Compound	Space group	Functional	Result
monoclinic K2CaCeSe4	P2/m	HSE06	calculated least direct gap 2.01 eV; calculated band gap with spin-orbit coupling 1.65 eV; calculated least direct gap with spin-orbit coupling 1.84 eV
orthorhombic MgB2C2	Pnnm	HSE06	calculated least direct gap 2.61 eV; calculated band gap with spin-orbit coupling 2.25 eV